amorphous InGaZnO4 of low density (5.53 g/cm³), In atom (neighbours O at 2.07, 2.11, 2.13, 2.15 and 2.23 Å; nearest metal Ga at 3.20 Å; 2.54 Å from the defect) at an O vacancy (charge +1; the missing O was bonded to 3 In and 1 Ga; nearest metals Ga at 1.8 Å, In at 2.3 Å, In at 2.5 Å, In at 2.7 Å and Ga at 3.3 Å) | HSE06 on r²SCAN geometries (remark: a learned potential made the glass; this form is never the stable one in HSE06) | s-like net spin within the atom's PAW radius: 0.002 electrons | p component of the local spin magnetization in the PAW sphere: 0.001 electrons | on-site d spin population (PAW sphere): 0.001 electrons
amorphous Ga-Zn-O with Ga:Zn = 1:5, O atom (neighbours Ga at 1.98 Å (which has 5 O), Zn at 1.99 Å (4 O), Zn at 2.03 Å (5 O), Zn at 2.04 Å (5 O); 2.45 Å from the defect) at interstitial H (charge 0; as H on metal; nearest metals Zn at 1.7 Å, Zn at 1.8 Å, Zn at 3.0 Å, Zn at 3.1 Å and Zn at 3.3 Å) | HSE06 on r²SCAN geometries (remark: a learned potential made the glass; this form is never the stable one in HSE06) | s-like net spin within the atom's PAW radius: 0.004 electrons | p component of the local spin magnetization in the PAW sphere: 0.107 electrons
am-Ga<sub>2</sub>O<sub>3</sub>, Ga atom (neighbours O at 1.85, 1.90, 1.98 and 2.24 Å; nearest metal Ga at 3.00 Å; 1.95 Å from the defect) with the most spin in its sphere at an O vacancy (charge +1; the missing O was bonded to 3 Ga; nearest metals Ga at 1.7 Å, Ga at 2.0 Å, Ga at 2.3 Å, Ga at 3.3 Å and Ga at 3.3 Å) | HSE06 on r²SCAN geometries (remark: a learned potential made the glass; this form is never the stable one in HSE06) | s-like net spin within the atom's PAW radius: 0.084 electrons | p component of the local spin magnetization in the PAW sphere: 0.090 electrons | on-site d spin population (PAW sphere): 0.014 electrons
amorphous InGaZnO_x (In/Ga/Zn molar ratio 3/1/1), O atom (neighbours In at 2.10 Å (which has 4 O), In at 2.24 Å (6 O), In at 2.44 Å (6 O), In at 2.46 Å (6 O); 3.37 Å from the defect) at an O vacancy (charge +1; the missing O was bonded to 4 In; nearest metals In at 2.1 Å, In at 2.2 Å, In at 2.6 Å, In at 2.6 Å and In at 3.7 Å) | LAK on r²SCAN geometries (remark: a learned potential made the glass; the structure isn't a minimum in HSE06; it may ionize in a larger cell; this form is never the stable one in HSE06) | s-like net spin within the atom's PAW radius: 0.004 electrons | p component of the local spin magnetization in the PAW sphere: 0.053 electrons
amorphous In-Ga-Zn oxide (In:Ga:Zn = 1:3:2), Zn atom (neighbours O at 1.92, 1.92, 1.96 and 2.00 Å; nearest metal Zn at 2.80 Å; 2.57 Å from the defect) at an O vacancy (charge +1; the missing O was bonded to 2 In, 1 Ga and 1 Zn; nearest metals In at 1.7 Å, Ga at 1.8 Å, Zn at 2.6 Å, In at 2.6 Å and Ga at 3.7 Å) | DFT (r2SCAN) (remark: a learned potential made the glass; this form is never the stable one in HSE06) | s-like net spin within the atom's PAW radius: -0.002 electrons | p component of the local spin magnetization in the PAW sphere: -0.002 electrons | on-site d spin population (PAW sphere): 0.005 electrons
amorphous InGaZnO_x (In/Ga/Zn molar ratio 2/3/1), O atom (neighbours Ga at 1.88 Å (which has 4 O), In at 2.08 Å (6 O), In at 2.16 Å (5 O); 3.24 Å from the defect) at an O vacancy holding two H (charge +1; as H2; the missing O was bonded to 1 In, 2 Ga and 1 Zn; nearest metals Ga at 2.1 Å, Ga at 2.3 Å, In at 2.4 Å, Zn at 2.8 Å and Ga at 3.4 Å) | LAK on r²SCAN geometries (remark: a learned potential made the glass; this form is never the stable one in HSE06) | s-like net spin within the atom's PAW radius: 0.011 electrons | p component of the local spin magnetization in the PAW sphere: 0.044 electrons
amorphous InGaZnO_x (In/Ga/Zn molar ratio 1/1/2), Zn atom (neighbours O at 1.90, 1.92, 1.94 and 2.05 Å; nearest metal Zn at 3.01 Å; 5.85 Å from the defect) at interstitial H (charge 0; as H on metal; nearest metals Zn at 1.7 Å, In at 1.8 Å, Zn at 2.7 Å, Ga at 3.3 Å and In at 3.4 Å) | DFT (r2SCAN) (remark: a learned potential made the glass; the structure isn't a minimum in HSE06; this form is never the stable one in HSE06) | s-like net spin within the atom's PAW radius: -0.004 electrons | p component of the local spin magnetization in the PAW sphere: 0.001 electrons | on-site d spin population (PAW sphere): 0.028 electrons
amorphous Ga-Zn-O with Ga:Zn = 1:2, Zn atom (neighbours O at 1.89, 1.94, 1.95 and 1.96 Å; nearest metal Ga at 3.06 Å; 3.94 Å from the defect) at an O vacancy holding one H (charge 0; as H on metal; the missing O was bonded to 3 Ga; nearest metals Ga at 1.7 Å, Ga at 1.9 Å, Ga at 2.1 Å, Zn at 2.6 Å and Zn at 3.4 Å) | DFT (r2SCAN) (remark: a learned potential made the glass; it may ionize in a larger cell; this form is never the stable one in HSE06) | s-like net spin within the atom's PAW radius: 0.003 electrons | p component of the local spin magnetization in the PAW sphere: 0.002 electrons | on-site d spin population (PAW sphere): 0.003 electrons